| Formula | Symmetry | Case | Theory | Remark | Surface energy σ [J/m^2] |
|---|---|---|---|---|---|
| monoclinic As2TeSe2 | C2/m, #12 | (40-1) surface | r2SCAN+rVV10 | - | 0.28 |
| orthorhombic sulfuryl fluoride | Fmm2, #42 | (100) surface | r2SCAN+rVV10 | - | 0.13 |
| Sr3GeN3 | R-3 | (0001) surface | r2SCAN | - | 0.70 |
| triclinic lithium ditungstate | P-1, #2 | (001) surface | r2SCAN | - | 0.36 |
| cubic ordered Ta0.5Nb0.5W | Fm-3m, #225 | (110) surface | r2SCAN | - | 2.99 |
| tetragonal Co14Al | P42/mnm, #136 | (101) surface | r2SCAN | - | 2.30 |
| Cs8PdI6 | Fm-3m | (100) surface | r2SCAN+rVV10 | - | 0.13 |
| YPd5Hg2 | I4/mmm | (114) surface | LDA | - | 1.34 |
| orthorhombic GdNi4Al | Cmmm, #65 | (131) surface | r2SCAN | - | 1.92 |
| orthorhombic BeSiAs2 | Pna21, #33 | (100) surface | r2SCAN | - | 0.90 |
| orthorhombic Ta3Co3GaSiAs | P212121, #19 | (110) surface, non-spin-polarized | r2SCAN | - | 2.53 |
| zinc blende aluminum nitride | - | (110) surface | r2SCAN | - | 2.54 |
| cubic W3NiGa2C | Fd-3m, #227 | (311) surface, non-spin-polarized | r2SCAN | - | 2.43 |
| trigonal Al7P5Se3 | P3m1, #156 | (11-20) surface | r2SCAN+rVV10 | - | 0.95 |
| triclinic MnSn2O5 | P-1, #2 | (1-24) surface | r2SCAN | - | 1.19 |
| triclinic Lu4Sc11O21 | P-1, #2 | (010) surface | PBEsol | - | 1.22 |
| orthorhombic WAlGe | Fdd2, #43 | (010) surface | r2SCAN | - | 1.93 |
| triclinic KTl3Cr2V2Cl10F2 | P1, #1 | (310) surface | r2SCAN | - | 0.19 |
| AgTi3Se6 | P-31m | (2-1-11) surface | r2SCAN | - | 0.31 |
| monoclinic AgCu2O4 | P21/c, #14 | (100) surface | r2SCAN | - | 0.65 |
| monoclinic ordered Ge0.5Si0.5 | P21, #4 | (201) surface | r2SCAN | - | 1.34 |
| Ba2PdTiO6 | Fm-3m | (210) surface | r2SCAN+rVV10 | may be polar | 1.65 |
| Bi2O3 | R3 | (02-21) surface | r2SCAN | - | 0.47 |
| monoclinic ordered AgGaTe1.5S0.5 | C2, #5 | (101) surface | r2SCAN+rVV10 | - | 0.43 |
| monoclinic Sr4Nb5O15 | C2/m, #12 | (20-1) surface | r2SCAN | - | 1.32 |
| hexagonal Hf3TaWSi3N | P6322, #182 | (10-10) surface | r2SCAN | - | 2.25 |
| rhombohedral Ag16PdTa14WO48 | R-3, #148 | (11-20) surface | r2SCAN | may be polar | 1.24 |
| monoclinic tantalum oxytriiodide | P21/m, #11 | (10-2) surface | r2SCAN+rVV10 | - | 0.12 |
| monoclinic AgIn(SO4)2 | C2/m, #12 | (001) surface | r2SCAN | may be polar | 0.96 |
| cubic Ru2AlSi | Fm-3m, #225 | (311) surface | r2SCAN | - | 2.72 |
| tetragonal UCoGa5 | P4/mmm, #123 | (001) surface | r2SCAN | - | 1.41 |
| cubic Tl3PaF8 | Pm-3m, #221 | (110) surface | r2SCAN | - | 0.16 |